Simulation summary

amorphous HfO2 with 6.7 OH per nm², reaction O-H* + Hf(NEtMe)4 → O-Hf(NEtMe)3* + HNEtMe (Hf(NEtMe)4 = tetrakis(ethylmethylamido)hafnium) at a full inhibitor layer of ethanol (bound by EtOH + OH* → C2H5O* + H2O; 5.9 per nm²), 1.19 nm² cell; HSE06-D3(BJ)//r2SCAN+rVV10 (remark: not checked against measurements; a lower path may exist; from a constrained structure, not a true saddle; one patch of a glass that a learned potential made); energy of the transition state with respect to the separated reactants: 4.55 eV; shift of the transition-state energy by the inhibitor, inhibited less uninhibited surface, each at its best site: 6.74 eV